First-principles data

YInO3 [R-3], (10-14) surface
functional: r2SCAN+rVV10
specific surface energy: 1.59 J/m^2

Mg3Rh4Al(10-11) surface [R-3m, no. 166]
functional: DFT (r2SCAN)
specific surface energy: 2.04 J/m^2

BaZn2P2 [P-3m1, no. 164], carriers: electrons
functional: PBEsol, with HSE06's band energies
percentage of n-type resistivity due to acoustic-phonon scattering, rounded to the nearest 5%: 10 %
DOS effective mass m*d of electrons with HSE06 band energies: 2.11 m₀

Fe2Al3Si [Fd-3m]
functional: DFT (r2SCAN)
computed band-gap energy: 0.00 eV

InP10N17 [Cm]
functional: hybrid DFT (HSE06)
cell volume per atom: 12.5 Å³/atom

Ti2O3 [Pca2_1, no. 29]
functional: r2SCAN+U
remark: the magnetic order is undecided
net magnetization: 0.00 μB/atom

MoOF4 [I4]
functional: DFT (r2SCAN)
mass density: 3.65 g/cm3
decomposition energy ΔEd (compound minus competing phases): 6 meV/atom
atomization energy per atom: 4.61 eV/atom

SnSF [P2_13, no. 198]
functional: DFT (r2SCAN)
width of the spectral range with hyperbolic behavior: 0.00 eV
chroma C*: 16
CIE 1976 lightness (L*): 52
CIELAB a*: -1
b* color value (+ yellow, − blue): -16
minimum plasma energy over polarizations: 1.15 eV

vacancy-ordered double perovskite Rb2TiCl6 [Fm-3m]
functional: hybrid DFT (HSE06)
computed band-gap energy: 3.46 eV

YAgGa6 [P4/mmm, no. 123]
functional: DFT (r2SCAN)
shear elastic modulus: 19 GPa
E-modulus: 54 GPa

thortveitite-type Cd2V2O7
functional: SCAN
E_form: -2.19 eV/atom

CuMg2Se6 [Pnnm, no. 58], wavelength: 555, thickness: 200
functional: r2SCAN+rVV10, from the optical spectrum
Drude plasma frequency: 2.01 eV

LiAg3 [Pm-3m, no. 221], compare: elements
functional: DFT-PBEsol
PBEsol equilibrium volume: 15.96 Å³/atom
E_f (PBEsol): -0.136 eV/atom

10H-SiC(0001) surface [P3m1, no. 156]
functional: DFT (r2SCAN)
remark: may be polar
specific surface energy: 4.29 J/m^2
experimental value: SiC (hexagonal, P63mc): mean surface energy 3 J/m²

Mn2AsF [I212121]
functional: DFT (r2SCAN)
cell volume per atom: 16.8 Å³/atom

MgCoGe [P4/nmm, no. 129]
functional: DFT-PBEsol
incompressibility: 101 GPa

AlSi7C7N [R3m, no. 160]
functional: hybrid DFT (HSE06)
E_form: -0.35 eV/atom

Fe5Co4Al [P4/mmm, no. 123]
functional: DFT (r2SCAN)
net magnetization: 2.00 μB/atom

delafossite CuScO2 [R-3m]
functional: r2SCAN+U
maximum phonon frequency ω_max at the Gamma point (no NAC): 693 1/cm
relative contribution of the strongest band to the total infrared intensity: 71 %
IR intensity of the strongest mode: 2117 km/mol per formula unit
volume-normalized sum of all IR mode intensities: 58.78 km/mol per Å³
frequency of the most intense IR-active mode: 352 1/cm

Ba3Bi4 [Fdd2], temperature: 300, bands: hse06, carriers: holes, doping: 19
functional: AMSET without the carriers' screening of phonons (r2SCAN's bands fitted to HSE06's, with spin-orbit coupling)
AMSET thermopower at room temperature for 10¹⁹ cm⁻³ hole doping: 344 uV/K
peak thermoelectric power factor (PF) for holes calculated with AMSET at room temperature: 14.9 μW/(cm K²)
peak thermoelectric power factor (PF) for holes along the most favorable axis calculated with AMSET at room temperature: 26.9 μW/(cm K²)
p-type power factor anisotropy at room temperature (AMSET, best-axis peak over worst-axis value at the same doping): 16.5
ZT_max (p-type, T = 300 K, κph assumed): 0.34

Sc2BeB3 [P6/mmm, no. 191]
functional: DFT (r2SCAN)
shear elastic modulus: 145 GPa
E-modulus: 334 GPa

(NO)(BF4) [Pnma, no. 62]
functional: r2SCAN+rVV10
computed band-gap energy: 3.42 eV

AcMgCdAl2 [P4_2/mmc, no. 131]
functional: DFT-PBEsol
cell volume per atom: 23.9 Å³/atom

LaBiTeO6 [P212121]
functional: DFT (r2SCAN)
mass density: 7.09 g/cm3
decomposition energy ΔEd (compound minus competing phases): -3 meV/atom
atomization energy per atom: 4.84 eV/atom

Mg4Zn5V6O24 [I-4]
functional: hybrid DFT (HSE06)
computed band-gap energy: 4.68 eV

Al8Ti3N12 [P31m, no. 157]
functional: DFT-PBEsol
E_form: -1.37 eV/atom

Ba3Al2Sb4 [Pnnm, no. 58], temperature: 900, bands: hse06, carriers: holes, doping: 19
functional: strained cells' stresses (r2SCAN)
longitudinal modulus used as AMSET input: 56 GPa

Zr7MnCo12CuSn7 [F-43m, no. 216]
functional: DFT (r2SCAN)
cell volume per atom: 16.2 Å³/atom

Cu2Te2Se [P-1, no. 2]
functional: linear response in r2SCAN
r2SCAN electron-phonon coupling strength: 0.40

As3Se2 [R-3m, no. 166]
functional: DFT (r2SCAN)
ρph(300 K) along the best-conducting direction (r2SCAN, SOC-corrected where applicable): 57.06 μΩ-cm

Cu2GaBSe4 [I-4, no. 82], temperature: 300
functional: Boltzmann equation in PET-MAD, on a structure that the potential relaxed and DFT didn't
proportion of lattice thermal conductivity due to interband phonon tunnelling at room temperature (Boltzmann transport, machine-learned interatomic potential): 2.61 %
τ_4ph⁻¹/τ_tot⁻¹ for heat-carrying phonons at room temperature (machine-learned potential, Boltzmann equation): 9.4 %
κ-weighted median phonon MFP (MLIP, BTE, 300 K): 95.3 nm
κL along a at room temperature (MLIP, BTE): 4.79 W/(m K)
b-axis lattice thermal conductivity at room temperature (machine-learned interatomic potential, phonon BTE): 4.79 W/(m K)
κL along c at room temperature (MLIP-BTE): 5.43 W/(m K)

Cd3Ga2Ti3O12 [P1, no. 1]
functional: r2SCANh
cell volume per atom: 10.6 Å³/atom